Simulation summary

Within DFT-r2SCAN, HoIrSi (space group No. 62) (remark: 4f moments left out) is found to have a net magnetic moment μ of 0.00 μB/atom.
Within DFT-r2SCAN, Ba2Nb2O5N (space group No. 51) is found to have a net magnetic moment μ of 0.00 μB/atom.
Hf4GaC2 (space group Cmcm) was studied in DFT-r2SCAN, where its net magnetic moment μ equals 0.00 μB/atom.
Within DFT-r2SCAN, Mn2Pd9I (space group No. 115) (remark: the magnetic order is undecided) is found to have a net magnetic moment μ of 0.00 μB/atom.
Ti4C3As (space group No. 194) was studied in DFT-PBEsol, where its net magnetic moment μ equals 0.00 μB/atom.
Within DFT-r2SCAN, ErCuO2 (space group No. 194) (remark: 4f moments left out) is found to have a net magnetic moment μ of 0.00 μB/atom.
Within r²SCAN+rVV10, Na2Li2MgB4 (space group No. 164) is found to have a net magnetic moment μ of 0.00 μB/atom.
AcAlO3 (space group No. 221) was studied in DFT-r2SCAN, where its net magnetic moment μ equals 0.00 μB/atom.
Hf2Ti9SbO24 (space group No. 1) was studied in DFT-HSE06, where its net magnetic moment μ equals 0.00 μB/atom.
Ta2ReAl3 (space group P63/mmc) was studied in DFT-r2SCAN, where its net magnetic moment μ equals 0.00 μB/atom.
Within DFT-r2SCAN, VNiPt2 (space group No. 59) is found to have a net magnetic moment μ of 0.00 μB/atom.
Within DFT-r2SCAN, Hf3Pd2CuInSn2 (space group No. 156) is found to have a net magnetic moment μ of 0.00 μB/atom.
Within DFT-r2SCAN, LaTiSbO6 (space group No. 2) is found to have a net magnetic moment μ of 0.00 μB/atom.
SrCa2F6 (space group No. 164) was studied in r²SCAN+rVV10, where its net magnetic moment μ equals 0.00 μB/atom.
Within DFT-PBEsol, Ta8Si5 (space group No. 15) is found to have a net magnetic moment μ of 0.00 μB/atom.
Within r²SCAN+rVV10, Ac3SnC (space group No. 221) is found to have a net magnetic moment μ of 0.00 μB/atom.
Within DFT-r2SCAN, Mn8CoPt7 (space group No. 139) is found to have a net magnetic moment μ of 0.04 μB/atom.
Within r²SCAN+U, Co3As2O6 (space group No. 55) is found to have a net magnetic moment μ of 0.00 μB/atom.
Within r²SCAN+rVV10, niobium(IV) selenide (NbSe2) (space group No. 190) (remark: the magnetic order is undecided) is found to have a net magnetic moment μ of 0.30 μB/atom.
Within r²SCANh, KNaGe2O5 (space group No. 14) is found to have a net magnetic moment μ of 0.00 μB/atom.
Within DFT-r2SCAN, Hf18Ti19Si17 (space group No. 160) is found to have a net magnetic moment μ of 0.00 μB/atom.
Within DFT-r2SCAN, Pt2B (space group Pa-3) is found to have a net magnetic moment μ of 0.00 μB/atom.
CaAg4PbBi2Cr16O56 (space group No. 79) was studied in DFT-r2SCAN, where its net magnetic moment μ equals 0.00 μB/atom.
Within DFT-r2SCAN, PdPtHg2 (space group P4/mmm) is found to have a net magnetic moment μ of 0.00 μB/atom.
Within DFT-r2SCAN, Ta12S7 (space group No. 13) is found to have a net magnetic moment μ of 0.00 μB/atom.
AgCdBeBS4 (space group No. 82) was studied in r²SCAN+rVV10, where its net magnetic moment μ equals 0.00 μB/atom.
CeZr2CN2 (space group No. 12) was studied in DFT-r2SCAN, where its net magnetic moment μ equals 0.00 μB/atom.
Within DFT-r2SCAN, beta-gallium sesquioxide (space group No. 12) is found to have a net magnetic moment μ of 0.00 μB/atom.
Within DFT-PBEsol, Nb2WRe5N12 (space group No. 150) is found to have a net magnetic moment μ of 0.14 μB/atom.
Within r²SCAN+rVV10, In31MoSe40S8 (space group No. 1) (remark: the magnetic order is undecided) is found to have a net magnetic moment μ of 0.04 μB/atom.
AlTaWO6 (space group No. 65) was studied in r²SCAN+rVV10, where its net magnetic moment μ equals 0.00 μB/atom.
RbY2AsTe2 (space group No. 164) was studied in r²SCAN+rVV10, where its net magnetic moment μ equals 0.00 μB/atom.